coherently strained Al0.25Ga0.75As on GaAs(001), As atom (bonded to 1 Al at 2.43 Å and 3 Ga at 2.45 to 2.48 Å; 4.1 Å from the defect's centre; 4.9 Å into the Al0.25Ga0.75As from the interface) at Ga on As's site (charge -1; spin moment 1 μB; 4.9 Å into the Al0.25Ga0.75As from the interface) in a stack / PBEsol ΔSCF on HSE06 geometries (remark: atoms' shifts narrowly missed their lab check; one small model of the interface; the alloy is an ordered stand-in; not converged with the cell's size) / contribution of initial-state effects to the arsenic 3d XPS shift compared with the same atom without the defect -0.30 eV / As 3d ΔBE, final-state part (with defect minus without, same atom) -0.01 eV